Calculated properties

r²SCAN+D3(BJ) run on HfTi2GeO8 [#25], N(O) (site 6 of 8), 1-in-32 replacement finished: net μ_spin per cell = 1 μB, largest local magnetic moment (spin contribution) = 0.717 μB
HISS run on Co2In3 [#164], neutral V(Co), supercell of 30 atoms (remark: doubtful) finished: net μ_spin per cell = 16.7 μB
DFT (PBEsol) run on TiCoPtAl [#160], Au(Pt), 1-in-8 replacement (remark: doubtful) finished: net μ_spin per cell = 0.026 μB, largest local magnetic moment (spin contribution) = 1.196 μB
DFT-LDA run on LiNbO3-type magnesium titanate [#161], W(Mg), 1-in-8 replacement finished: net μ_spin per cell = 1.997 μB, largest local magnetic moment (spin contribution) = 1.234 μB
rVV10 run on AgNCO [#63], Cl(O), 8.33% Cl substitution (remark: doubtful) finished: net μ_spin per cell = 0.270 μB, largest local magnetic moment (spin contribution) = 0.044 μB
mBJ run on sodium bifluoride [#166], Pb(Na), 1-in-8 replacement finished: net μ_spin per cell = 1 μB, largest local magnetic moment (spin contribution) = 0.374 μB
SCAN run on LiBeAs [#186], neutral V(As), supercell of 72 atoms finished: net μ_spin per cell = 1 μB, largest local magnetic moment (spin contribution) = 0.193 μB
TASK run on LiZrNiIn [#216], neutral Ni(In), supercell of 32 atoms finished: net μ_spin per cell = 3 μB, largest local magnetic moment (spin contribution) = 1.132 μB
B3PW91 run on ordered In0.5Ga0.25Al0.25N [#111], neutral V(Ga), supercell of 32 atoms finished: net μ_spin per cell = 3 μB, largest local magnetic moment (spin contribution) = 0.470 μB
r2SCAN meta-GGA run on FrMnCl3 [#194], Bi(Mn), 1-in-6 replacement finished: net μ_spin per cell = 24 μB, largest local magnetic moment (spin contribution) = 4.515 μB
TASK run on NaTlS3 [#8], P(S) (next to 2 S), 1-in-18 replacement finished: net μ_spin per cell = 1.004 μB, largest local magnetic moment (spin contribution) = 0.266 μB
r²SCAN+D3(BJ) run on Y2ScInN4 [C2/m], neutral Y vacancy (site 2 of 2), 32-atom cell finished: net μ_spin per cell = 3 μB, largest local magnetic moment (spin contribution) = 0.487 μB